Calculated properties

Task: estimate the PBEsol ΔSCF on r2SCAN+rVV10 geometries result for a C atom (in C9H17N2Zr; bonded to H, 2 C and Zr; one of 5 alike) of the adsorbed product of the step O-H* + ZrCp(NMe2)3 → O-Zr(C5H5)(NMe2)2* + HNMe2 on hydroxylated cubic bixbyite In2O3(111) (3.4 bridging OH/nm²) (surface coverage 0.56 nm⁻²) (remark: its lab check passed, but had no case like this; the product may have lower forms).
Answer: C 1s binding energy (referenced to the vacuum level of the adsorbate-free surface, calibrated to one measured line) 289.53 eV

Q: What does HSE06 on r2SCAN geometries give for an O atom (bonded to 2 Ga and 2 Zn; to 2 Ga and 1 Zn without the defect; 3.79 Å from the defect) at an O vacancy (charge +2; the missing O was bonded to 2 Ga; nearest metals Ga at 1.6 Å, Ga at 2.7 Å, Zn at 2.8 Å, Ga at 3.1 Å and In at 3.5 Å) in amorphous In-Ga-Zn oxide (In:Ga:Zn = 1:3:2) (remark: such values missed their lab check; a learned potential made the glass; includes a lasting rearrangement of the glass)?
A: The oxygen-17 quadrupolar coupling C_Q is 1.56 MHz.

Q: What does PBE0-D3(BJ) on r2SCAN+rVV10 geometries give for the reaction Si-N + HCl → Si-Cl + H-N of one molecule with one Si-N bond in Si2N2O glass (one 1.73 Å bond picked for low TS energy and forming Si–N–Si angles of 93° and 156°, with 1 O and 3 N on the attacked Si and 3 Si on the leaving N) (remark: the same calculation in r2SCAN+rVV10 missed its lab check on reaction energies; a learned potential made the glass; the attacked bond doesn't fully break)?
A: The Δ_rE relative to the infinitely separated molecule and glass, negative if exoergic is -0.17 eV.

Task: estimate the r2SCAN-D4//rev-vdW-DF2 result for solid Er(C11H24N3)(C5H5)2 (C11H24N3 has SMILES CC(C)[N-]C(=NC(C)(C)C)NC(C)C) (molecular crystal, orthorhombic, Pbca, Z = 8) (remark: the same calculation in rev-vdW-DF2 missed its lab check on differences between like compounds).
Answer: static-lattice sublimation energy 120.1 kJ mol⁻¹, latent heat of sublimation at 298 K, estimated by subtracting 2RT from the static energy 115.1 kJ mol⁻¹ and D4 vdW part of the vibrationless sublimation energy 79.1 kJ mol⁻¹

Task: estimate the r2SCAN with HSE06 band edges result for aluminum-site sodium (NaAl) in ordered Ga0.875Al0.125As (space group F-43m, cubic) (ordered phase of the alloy) (remark: a further charge may be stable).
Answer: highest stable charge state 0.00 e and lower limit of the stable charge states -2 e

Q: What does r2SCAN with a full core hole give for an O atom (neighbours Ga at 1.85 Å (which has 4 O), Zn at 1.99 Å (4 O), In at 2.07 Å (4 O); 2.1 Å from the defect) at an O vacancy (charge +2; the missing O was bonded to 2 In and 1 Zn; nearest metals In at 2.5 Å, In at 2.5 Å, Zn at 2.6 Å, Ga at 2.7 Å and Ga at 3.4 Å) in non-crystalline In–Ga–Zn oxide with [In]:[Ga]:[Zn] = 2:1:1 (remark: such values missed their lab check; a learned potential made the glass)?
A: The chemical shift of the O K absorption edge onset vs. the same atom with the defect absent is 0.16 eV and the ΔE_centroid (O K-edge XAS, relative to the same atom without the defect) is 0.46 eV.

Task: estimate the binary-encounter-Bethe (BEB) theory on G0W0 levels//ωB97X-D3(BJ) result for gaseous Zr(SiCl3)Cl3 (name: trichloro(trichlorosilyl)zirconium) (remark: not checked against measurements).
Answer: peak total electron-impact ionisation cross-section 27.1 Å² and electron kinetic energy at the ionisation cross-section peak (E_peak) 68 eV

Task: estimate the DFT-LDA result for Eu-substituted polar orthorhombic ZrO2 with Eu on 6.25% of cation sites and 1.56% of the O sites vacant to compensate it (zero stress, single Zr30Eu2O63 SQS, homogeneous polarization switching via the tetragonal phase) (remark: the same calculation in r2SCAN+rVV10 missed its lab check; real films switch at far lower fields).
Answer: theoretical intrinsic coercivity from the steepest slope of the polarization-reversal path, forward 10.2 MV/cm and intrinsic coercive field for backward switching, from the steepest slope of the energy path 8.6 MV/cm

Task: estimate the r2SCAN ΔSCF result for hafnium-site yttrium paired with copper in an interstitial position (Y(Hf)–Cu(i)) in monoclinic HfO2 (space group P2_1/c, monoclinic) (charge +2, atom: O with 1 Cu at 1.82 Å, 2 Hf at 2.18 to 2.19 Å and 1 Y at 2.33 Å, 1.8 Å from the defect) (remark: such values missed their lab check).
Answer: initial-state O 1s binding-energy shift with respect to the corresponding site in the pristine crystal 1.63 eV

Task: estimate the HSE06 hybrid DFT result for substitutional sulfur (SGe) in diamond-cubic Ge (space group Fd-3m, cubic) (most stable geometry for each charge state).
Answer: (+1/0) charge transition level above the VBM at -1.5% hydrostatic volume change 0.457 eV, (+1/0) charge transition level above the VBM at +1.5% hydrostatic volume change 0.494 eV, defect level (+1/0) above E_v with -2% biaxial strain in the (001) plane, in the energetically preferred orientation 0.333 eV, defect level (+1/0) above E_v with +2% biaxial strain in the (001) plane, in the energetically preferred orientation 0.321 eV, CTL (+1/0) from the valence band edge at -1% strain, [110] uniaxial loading, most favourable orientation 0.364 eV and CTL (+1/0) from the valence band edge at +1% strain, [110] uniaxial loading, most favourable orientation 0.404 eV

Task: estimate the collision-limit rate theory on PBE0-D3(BJ)//ωB97X-D3(BJ) result for the reaction CoCl2 + (CH3)3CNH2 → Co((CH3)3CNH)Cl + HCl in the gas phase (remark: the same calculation in ωB97M-V missed its lab check on rates; no saddle was found, and the real rate may be far lower; the pair may be trapped as a complex).
Answer: log10 of an upper limit on the rate constant (cm³ molecule⁻¹ s⁻¹) at 100 °C in the high-pressure limit -20.1, log10 of an upper limit on the rate constant (cm³ molecule⁻¹ s⁻¹) at 200 °C in the high-pressure limit -17.9, log10 of an upper limit on the rate constant (cm³ molecule⁻¹ s⁻¹) at 300 °C in the high-pressure limit -16.4 and log10 of an upper limit on the rate constant (cm³ molecule⁻¹ s⁻¹) at 400 °C in the high-pressure limit -15.4

Q: What does PBEsol (partly with r2SCAN force constants) + T-matrix and Boltzmann transport give for interstitial P in α-Al2O3 (space group R-3c) (charge -1, no free-carrier scattering, 1e20 defects/cm³, averaged over directions) (remark: the same calculation in r2SCAN missed its lab check on dopants that give free carriers; the defect's scattering is probably a little low)?
A: The lattice thermal conductivity at 300 K with defect scattering from force-constant changes only (defect mass neglected) is 23.8 W/m·K.